Relaxed structures from a DFT study of the reaction InCH3(g) → InCH3* (adsorption of a growth species) on H-covered InN(0001)

They can include metastable forms and reference structures, such as a clean host or a free molecule. Learned potentials proposed many of the starting structures, and made any amorphous part.

A slab (B3CF9H21In49N48), relaxed in r2SCAN+rVV10 with the first 45 atoms held:
131
Lattice="12.2549 0 0 -6.1275 10.6131 0 0 0 30" pbc="T T F"
F 3.507 1.156 6
F 9.5 2.459 6
F -0.753 3.46 6
F -2.62 4.693 6
F 3.373 5.997 6
F 5.375 6.998 6
F 3.507 8.231 6
F -2.754 9.535 6
F -0.753 10.536 6
B 4.085 0 6.457
B -2.042 3.538 6.457
B 4.085 7.075 6.457
H 10.213 0 6.987
H 1.021 1.769 6.987
H 7.149 1.769 6.987
H 4.085 3.538 6.987
H 1.021 5.307 6.987
H 7.149 5.307 6.987
H -2.043 7.075 6.987
H -5.106 8.844 6.987
H 1.021 8.844 6.987
N 4.085 0 7.997
N 10.213 0 7.997
N 1.021 1.769 7.997
N 7.149 1.769 7.997
N -2.042 3.538 7.997
N 4.085 3.538 7.997
N 1.021 5.307 7.997
N 7.149 5.307 7.997
N -2.043 7.075 7.997
N 4.085 7.075 7.997
N -5.106 8.844 7.997
N 1.021 8.844 7.997
In 2.042 0 8.685
In 8.17 0 8.685
In -1.021 1.769 8.685
In 5.106 1.769 8.685
In 2.042 3.538 8.685
In 8.17 3.538 8.685
In -1.021 5.307 8.685
In 5.106 5.307 8.685
In -4.085 7.075 8.685
In 2.042 7.075 8.685
In -1.021 8.844 8.685
In 5.106 8.844 8.685
N 8.175 0.002 10.828
N 5.109 1.769 10.85
N 2.043 3.538 10.829
N 8.168 3.535 10.85
N -1.023 5.309 10.85
N 5.114 5.3 10.839
N -4.086 7.08 10.828
N 2.033 7.078 10.839
N -1.022 8.842 10.849
N 5.113 8.856 10.835
N 11.23 1.762 10.851
N -4.089 10.606 10.851
In 1.02 1.766 11.537
In 7.152 1.765 11.55
In 4.088 3.54 11.545
In 1.021 5.31 11.545
In 7.153 5.31 11.546
In -2.048 7.076 11.55
In 4.089 7.081 11.519
In 1.023 8.85 11.546
In 4.083 -0.001 11.561
In -2.042 3.536 11.562
In 7.141 8.839 11.564
In 4.085 10.604 11.564
N 1.021 1.767 13.684
N 7.154 1.76 13.702
N 4.083 3.548 13.694
N 1.031 5.31 13.694
N 7.159 5.324 13.689
N -2.053 7.076 13.702
N 4.091 7.086 13.667
N 7.132 8.826 13.714
N 1.031 8.862 13.688
N 4.078 10.59 13.714
N 4.082 0 13.755
N -2.041 3.535 13.756
In 11.248 1.723 14.393
In 5.122 1.803 14.388
In 2.039 3.531 14.397
In 8.128 3.546 14.393
In -0.999 5.338 14.389
In 5.112 5.33 14.385
In 2.06 7.092 14.384
In -0.993 8.813 14.393
In -4.131 10.602 14.392
In 8.172 0 14.459
In -4.086 7.077 14.459
In 5.095 8.825 14.463
N 2.034 3.523 16.534
N 5.136 5.319 16.506
N 2.038 7.107 16.505
N 8.165 0.009 16.588
N 11.258 1.724 16.567
N 5.117 1.803 16.588
N 8.136 3.536 16.569
N -0.997 5.333 16.588
N -4.075 7.075 16.588
N -1.005 8.815 16.569
N 5.096 8.827 16.61
N -4.136 10.611 16.567
In 10.214 3.521 16.887
In -2.057 10.606 16.887
In 4.08 3.593 17.232
In 1.071 5.33 17.23
In 4.077 7.062 17.349
In 1.03 1.785 17.393
In 7.17 1.751 17.414
In 7.135 5.329 17.374
In -2.069 7.085 17.414
In 1.047 8.844 17.374
In 7.134 8.817 17.408
In 4.069 10.586 17.408
H 3.906 3.935 19.043
H 1.453 5.35 19.043
H 10.216 0.055 19.141
H 1.068 1.847 19.128
H 7.078 1.822 19.145
H 7.062 5.266 19.113
H -1.962 7.041 19.145
H 1.031 8.747 19.112
H -5.061 8.875 19.141
In 3.363 5.833 19.747
C 3.119 5.425 21.848
H 2.642 4.456 21.976
H 4.098 5.424 22.324
H 2.499 6.206 22.287

A slab (B3CF9H21In49N48), relaxed in r2SCAN+rVV10 with the first 45 atoms held:
131
Lattice="12.2549 0 0 -6.1275 10.6131 0 0 0 30" pbc="T T F"
F 3.507 1.156 6
F 9.5 2.459 6
F -0.753 3.46 6
F -2.62 4.693 6
F 3.373 5.997 6
F 5.375 6.998 6
F 3.507 8.231 6
F -2.754 9.535 6
F -0.753 10.536 6
B 4.085 0 6.457
B -2.042 3.538 6.457
B 4.085 7.075 6.457
H 10.213 0 6.987
H 1.021 1.769 6.987
H 7.149 1.769 6.987
H 4.085 3.538 6.987
H 1.021 5.307 6.987
H 7.149 5.307 6.987
H -2.043 7.075 6.987
H -5.106 8.844 6.987
H 1.021 8.844 6.987
N 4.085 0 7.997
N 10.213 0 7.997
N 1.021 1.769 7.997
N 7.149 1.769 7.997
N -2.042 3.538 7.997
N 4.085 3.538 7.997
N 1.021 5.307 7.997
N 7.149 5.307 7.997
N -2.043 7.075 7.997
N 4.085 7.075 7.997
N -5.106 8.844 7.997
N 1.021 8.844 7.997
In 2.042 0 8.685
In 8.17 0 8.685
In -1.021 1.769 8.685
In 5.106 1.769 8.685
In 2.042 3.538 8.685
In 8.17 3.538 8.685
In -1.021 5.307 8.685
In 5.106 5.307 8.685
In -4.085 7.075 8.685
In 2.042 7.075 8.685
In -1.021 8.844 8.685
In 5.106 8.844 8.685
N -1.017 1.764 10.85
N 2.04 3.538 10.831
N -1.018 5.311 10.85
N -4.084 7.077 10.831
N 2.036 7.076 10.849
N 5.108 8.85 10.85
N 2.044 10.611 10.831
N 2.037 -0.001 10.85
N 5.107 1.771 10.86
N 8.168 3.537 10.859
N 5.107 5.305 10.859
N -1.019 8.839 10.85
In 10.211 0.001 11.544
In 1.023 1.77 11.543
In 7.153 1.761 11.544
In -2.033 3.537 11.547
In 4.076 3.538 11.544
In 1.023 5.306 11.544
In 7.153 5.314 11.543
In -2.044 7.074 11.543
In 4.08 7.083 11.546
In 1.022 8.846 11.543
In 7.148 8.842 11.543
In -2.047 10.605 11.547
N 10.206 0 13.704
N 7.161 1.748 13.719
N 1.025 1.776 13.703
N -2.023 3.537 13.749
N 4.061 3.538 13.719
N 1.025 5.301 13.703
N 7.16 5.326 13.718
N -2.05 7.075 13.702
N 4.076 7.092 13.748
N -5.103 8.837 13.702
N 1.027 8.851 13.703
N -2.052 10.597 13.751
In 5.11 1.776 14.34
In 8.163 3.538 14.34
In 5.11 5.301 14.34
In 2.002 0.001 14.395
In -1.002 1.735 14.397
In 2.016 3.538 14.432
In -1.002 5.34 14.396
In -4.072 7.098 14.431
In 2.005 7.075 14.397
In -1 8.81 14.395
In 5.125 8.876 14.396
In 2.057 10.59 14.433
N -0.989 1.726 16.584
N 5.106 1.768 16.567
N 2.014 3.537 16.599
N 8.168 3.538 16.567
N -0.991 5.345 16.581
N 5.107 5.304 16.566
N -4.071 7.099 16.598
N 1.99 7.082 16.584
N -1 8.795 16.582
N 5.124 8.889 16.581
N -4.138 10.606 16.582
N 2.057 10.588 16.6
In -1.994 3.536 16.935
In 4.06 7.116 16.939
In -2.068 10.568 16.922
In 7.166 1.741 17.163
In 4.052 3.538 17.163
In 7.165 5.335 17.162
In 10.211 0.004 17.426
In 1.028 1.767 17.426
In 1.027 5.308 17.425
In -2.044 7.067 17.424
In 1.017 8.849 17.426
In 7.143 8.838 17.424
H 6.933 2.145 19.101
H 4.514 3.536 19.102
H 6.927 4.932 19.104
H 10.203 0.03 19.168
H 1.071 1.767 19.167
H 1.056 5.311 19.167
H -2.061 7.045 19.166
H 7.132 8.812 19.166
H 0.994 8.882 19.168
In 6.124 3.536 20.045
C 6.124 3.52 22.194
H 6.023 2.494 22.542
H 7.061 3.939 22.557
H 5.29 4.115 22.559

A slab (B3CF9H21In49N48), relaxed in r2SCAN+rVV10 with the first 45 atoms held:
131
Lattice="12.2549 0 0 -6.1275 10.6131 0 0 0 30" pbc="T T F"
F 3.507 1.156 6
F 9.5 2.459 6
F -0.753 3.46 6
F -2.62 4.693 6
F 3.373 5.997 6
F 5.375 6.998 6
F 3.507 8.231 6
F -2.754 9.535 6
F -0.753 10.536 6
B 4.085 0 6.457
B -2.042 3.538 6.457
B 4.085 7.075 6.457
H 10.213 0 6.987
H 1.021 1.769 6.987
H 7.149 1.769 6.987
H 4.085 3.538 6.987
H 1.021 5.307 6.987
H 7.149 5.307 6.987
H -2.043 7.075 6.987
H -5.106 8.844 6.987
H 1.021 8.844 6.987
N 4.085 0 7.997
N 10.213 0 7.997
N 1.021 1.769 7.997
N 7.149 1.769 7.997
N -2.042 3.538 7.997
N 4.085 3.538 7.997
N 1.021 5.307 7.997
N 7.149 5.307 7.997
N -2.043 7.075 7.997
N 4.085 7.075 7.997
N -5.106 8.844 7.997
N 1.021 8.844 7.997
In 2.042 0 8.685
In 8.17 0 8.685
In -1.021 1.769 8.685
In 5.106 1.769 8.685
In 2.042 3.538 8.685
In 8.17 3.538 8.685
In -1.021 5.307 8.685
In 5.106 5.307 8.685
In -4.085 7.075 8.685
In 2.042 7.075 8.685
In -1.021 8.844 8.685
In 5.106 8.844 8.685
N 8.17 0 10.841
N 2.043 3.538 10.828
N -4.085 7.076 10.827
N 2.037 0 10.851
N -1.015 1.769 10.853
N 5.102 1.774 10.853
N 8.167 3.543 10.854
N -1.019 5.311 10.851
N 5.109 5.302 10.851
N 2.04 7.07 10.853
N -1.025 8.839 10.853
N 5.112 8.844 10.853
In 10.222 0 11.535
In 1.03 1.773 11.546
In 7.144 1.777 11.536
In 4.077 3.542 11.547
In 1.022 5.298 11.545
In 7.149 5.316 11.546
In -2.05 7.071 11.546
In 4.088 7.072 11.549
In -5.099 8.84 11.546
In 1.017 8.837 11.535
In 4.081 0 11.55
In -2.041 3.541 11.55
N 10.226 0 13.708
N 1.038 1.784 13.706
N 7.141 1.781 13.708
N 4.064 3.545 13.706
N 1.027 5.286 13.704
N 7.154 5.328 13.705
N -2.063 7.069 13.705
N -5.089 8.83 13.705
N 1.014 8.833 13.708
N 4.075 0.001 13.755
N -2.038 3.545 13.757
N 4.092 7.068 13.754
In 8.17 0 14.323
In 2.001 0.001 14.4
In -0.989 1.76 14.372
In 5.097 1.8 14.376
In 8.147 3.561 14.372
In -1 5.344 14.398
In 5.128 5.271 14.4
In 2.022 7.053 14.371
In -1.031 8.814 14.373
In 5.138 8.852 14.374
In 2.043 3.539 14.468
In -4.085 7.076 14.467
N 8.17 0 16.495
N 1.993 0 16.586
N -0.984 1.754 16.589
N 5.099 1.805 16.593
N 2.042 3.538 16.609
N 8.14 3.562 16.587
N -0.997 5.346 16.584
N 5.131 5.263 16.586
N 2.014 7.052 16.586
N 8.168 7.074 16.607
N -1.03 8.806 16.589
N 5.142 8.856 16.59
In 4.063 -0.001 16.939
In -2.032 3.555 16.928
In 4.096 7.056 16.936
In 1.023 8.848 17.144
In 7.151 1.764 17.151
In 4.08 10.612 17.151
In 1.053 1.786 17.43
In 4.054 3.557 17.432
In 1.021 5.272 17.429
In 7.147 5.342 17.431
In -2.074 7.055 17.429
In -5.075 8.826 17.431
H 7.362 1.385 19.103
H 1.221 9.205 19.099
H 3.645 10.597 19.101
H 0.983 1.747 19.171
H 4.135 3.517 19.172
H 7.151 5.249 19.17
H 1.022 5.39 19.168
H -1.994 7.093 19.168
H 7.104 8.876 19.171
In 2.031 10.595 20.045
C 2.038 10.583 22.197
H 2.08 9.554 22.548
H 7.258 0.447 22.562
H 9.037 0.516 22.553
